Calculated properties

[HSE06] cation-deficient wurtzite ZnO with 4.17% of cation sites vacant to compensate Ge on 4.17% of cation sites, zero stress, one Zn44Ge2O48 special quasirandom structure (SQS) (remark: the same calculation in r2SCAN+rVV10 missed its lab check): optical permittivity perpendicular to c = 3.63, optical permittivity along c = 3.68
[one-shot HSE06 on r²SCAN+rVV10 orbitals and geometries] unsupported (011) nanosheet comprising 8 cationic layers of m-HfO2 (P21/c), with 4 adsorbed H2O per face in a 37 Å² surface unit cell (remark: not checked against measurements; the lowest empty level may be a vacuum state; some molecules are loosely bound and turn easily; sensitive to the arrangement of H; the k-mesh can miss a band edge): electron affinity (mean of both faces) = 0.64 eV, calculated band gap (counting any surface states) = 5.3 eV
[CCSD(T)//ωB97X-D3(BJ)] dissociation of an isolated AlF2I molecule into AlFI and F⁻ upon capture of a free electron (remark: not checked against measurements): thermochemical threshold energy at 0 K = 3.27 eV
[r²SCAN+rVV10] pyridine adsorbed on bare Si(100), with buckled dimers (p(2×2)), adsorbed as the whole molecule, 0.85 per square nanometre: shortest bond from adsorbate N to surface Si = 1.89 Å, largest change in C-N bond length on adsorption = 0.018 Å, largest change in C-C bond length on adsorption = -0.010 Å
[rev-vdW-DF2//r²SCAN+rVV10] GaN(0001), with three F for every four top Ga atoms, reaction Ga(CH3)2* + F* + CH4(g) → Ga(CH3)3* + HF(g) at a top Ga atom (originally bonded to 3 N and 3 F), surface unit cell of 1.40 nm² (remark: not checked against measurements; a state may be metastable; the polar slab has an unscreened field): reaction energy of the ligand's uptake = 1.66 eV
[ωB97X-D3(BJ)] gaseous SOF4⁻, doublet, anion of: thionyl tetrafluoride: S-O distance = 1.431 Å, S-F distance (center to ligand) = 1.723 Å, smallest F-S-F angle = 88 degrees, largest F-S-F angle = 159 degrees, F-S-O angle = 100 degrees
[r²SCAN] nitrogen vacancy near the interface of silicon (001) with Si4O5N2, a-Si4O5N2 side, 0.4 Å from interface 1, site with 3 Si nearest neighbors (remark: one site in one model; the defect moves or rebonds away from this site; the same calculation in HSE06 missed its lab check): effective correlation energy U (charge 0) = 0.29 eV
[r²SCAN+rVV10] surface-fluorinated wurtzite ZnO(10-10), θ(F) = 11.9 nm⁻², top Zn atom (originally bonded to 4 F and 1 O) carrying 1 PMe3, surface unit cell of 1.34 nm² (remark: a state may be metastable; the surface is metastable, as it has a lower form): Bader charge of the Zn atom = 1.23 e, total Bader charge of the ligands = 0.39 e, outward displacement of the Zn atom = -0.13 Å, length of the Zn atom's shortest bond to the surface = 1.95 Å, number of the Zn atom's remaining bonds to the surface = 4
[RPBE + transition-state theory with r²SCAN vibrations] LuSi (Cmcm), 0.2 at.% excess Lu (remark: the same calculation in r2SCAN missed its lab check on diffusion in compounds; a lower path may exist): Arrhenius activation energy at 300 °C of the net-transport (not tracer) diffusivity of Lu (along b) = 3.64 eV, log10 of the net-transport (not tracer) diffusivity of Lu in cm²/s at 100 °C (along b) = -51.9, log10 of the net-transport (not tracer) diffusivity of Lu in cm²/s at 300 °C (along b) = -34.6, log10 of the net-transport (not tracer) diffusivity of Lu in cm²/s at 400 °C (along b) = -29.9
[LAK on r²SCAN geometries] amorphous indium-zinc oxide (1:3 In:Zn), O atom (bonded to 1 In and 3 Zn; 2.81 Å from the defect) at an O vacancy (charge +2; the missing O was bonded to 4 Zn; nearest metals Zn at 2.4 Å, Zn at 2.5 Å, Zn at 2.5 Å, Zn at 2.6 Å and Zn at 2.8 Å) (remark: such values missed their lab check; a learned potential made the glass; the sign means little, as η is near 1): quadrupole coupling C_Q of ¹⁷O = 1.55 MHz
[ωB97M-V without VV10//ωB97X-D3(BJ)] gaseous IrCl3, name: iridium trichloride (remark: not checked against measurements): mean static electronic polarizability = 12.9 Å³
[HSE06 on r²SCAN geometries] amorphous indium-zinc oxide (5:1 In:Zn), In atom (bonded to 5 O; 2.78 Å from the defect) at interstitial H (charge -1; as a hydroxyl; nearest metals In at 2.6 Å, In at 2.7 Å, In at 2.8 Å, In at 2.9 Å and In at 2.9 Å) (remark: such values missed their lab check, which had only other elements; a learned potential made the glass; it may ionize in a larger cell; metals trap two of the electrons, and in HSE06 such forms are almost never as stable as charge +1; includes a lasting rearrangement of the glass): quadrupole coupling C_Q of ¹¹⁵In = -186 MHz
[transition-state theory on RPBE//r²SCAN+rVV10] clean Ge(111)-2x2, adatom model, reaction Si2H6(g) → SiH3* + SiH3* (dissociative adsorption; SiH3 goes to the Ge adatom and SiH3 to the Ge rest atom) at an adatom and the nearest rest atom (bare Ge and bare Ge), surface cell area 1.66 nm² (remark: r2SCAN+rVV10 missed its lab check on barriers): log10 of the rate of crossing the barrier in s⁻¹ (from the gas at 1 Torr, per free site, 300 °C) = -8.1, log10 of the rate of crossing the barrier in s⁻¹ (from the gas at 1 Torr, per free site, 400 °C) = -6.5, log10 of the rate of crossing the barrier in s⁻¹ (from the gas at 1 Torr, per free site, 500 °C) = -5.4
[ωB97M-V//r²SCAN+rVV10] a-SiO2 (4.1 OH/nm²), reaction Hacac → acac* + H* (by O-H scission, opening one of the surface's Si-O bonds; Hacac = acetylacetone (enol)), 1.45 nm² surface unit cell (remark: r2SCAN+rVV10 missed its lab check on barriers; one patch of a glass that a learned potential made; the slab has a lower form): activation barrier (from the adsorbed state) = 1.42 eV, transition-state energy (relative to the separated reactants) = 0.27 eV
[HISS] zinc-blende indium phosphide (F-43m), Si_P, net spin moment: 1 μB for charge 0, 0 μB for charge -1: mass-weighted displacement ΔQ between the charge states (0/-1) = 2.43 amu^½ Å, largest displacement of an atom between the charge states (0/-1) = 0.13 Å
[B2GP-PLYP-D3(BJ)//ωB97X-D3(BJ)] gas-phase ion-pair formation e⁻ + InMe2(OiPr) → InMe2⁺ + OiPr⁻ + e⁻ (remark: not checked against measurements): thermochemical threshold energy at 0 K = 7.52 eV